Computed values

Crystal; Space group; Functional; ω_max [1/cm]; Frequency of the uppermost LO branch as q → 0 [1/cm]; Average phonon frequency [1/cm]; ΘD from the first moment of the phonon DOS [K]; Width of the largest phonon bandgap [1/cm]; Phonon zero-point energy EZP [meV atom⁻¹]
tetragonal ordered ZnSe0.2S0.8; I-4m2; r2SCAN; 335; 335; 201; 385; 25; 37.3